First-principles data

NbCrBa₂S₅O (space group I4mm, #107); LDA (remark: not the ground state); net moment: 0.29 μB/atom